Computed values

Task: estimate the r2SCAN+rVV10 result for the etch step (*Si)SiI3 + HI(g) → *SiH + SiI4(g) (HI breaking the last Si-Si back bond) on H-Si(111) surface with each top Si atom singly terminated (1.15 nm² surface cell) (remark: its k-points omit Γ, so the gap may be too wide).
Answer: E_HOMO − E_vac of the slab before reaction -5.29 eV, slab LUMO energy vs. vacuum before the reaction step -3.86 eV, slab HOMO energy vs. vacuum after reaction, with any gas-phase product removed -5.05 eV and lowest unoccupied energy level of the slab relative to vacuum after the reaction step and removal of any gaseous product -3.62 eV

Task: estimate the r2SCAN+rVV10 result for the reaction O-SiH2(NHtBu)* + MeOH → O-SiH2(OMe)* + tBuNH2 (co-reactant's ligand exchange; following O-H* + SiH2(NHtBu)2 → O-SiH2(NHtBu)* + tBuNH2; the grafted Si is bonded to one O of the surface) on α-cristobalite SiO2(101) with a single-silanol surface concentration of 4.9 × 10¹⁴ cm⁻² (1.63 nm² supercell).
Answer: E_HOMO − E_vac of the slab before the reaction step -6.45 eV, energy of the slab's lowest unoccupied state relative to the vacuum level before reaction -1.18 eV, slab HOMO energy vs. vacuum after reaction (any gas-phase product removed) -7.69 eV and slab LUMO energy relative to vacuum after the reaction step (any gaseous product removed) -1.04 eV

Q: What does r2SCAN+rVV10 give for the etch step (*N)SiF3 + SF4(g) → *N(SF3) + SiF4(g) (SF4 breaking the last Si-N back bond; once the site has reacted with 2 HF; the site also has a dative bond) on β-Si3N4(0001) with 6.0 NH2 and 6.0 NH per nm² (1.50 nm² cell) (remark: the reference surface relaxed to a lower form)?
A: The E_HOMO − E_vac of the slab before reaction is -4.98 eV and the slab LUMO energy vs. vacuum before the reaction step is -0.92 eV.